Task: estimate the SevenNet-l3i5 (machine-learned potential) result for orthorhombic Ti2TaNbAl12 in Pmmm.
Answer: arithmetic mean of the Voigt and Reuss shear moduli 35.51 GPa, aggregate Young's modulus Y (VRH) 97.20 GPa, Poisson's ratio (Voigt–Reuss–Hill average) 0.369, polycrystalline longitudinal sound velocity 6.157 km/s, transverse wave speed c_T in a polycrystalline solid 2.807 km/s and elastic Debye temperature θ_D 374.1 K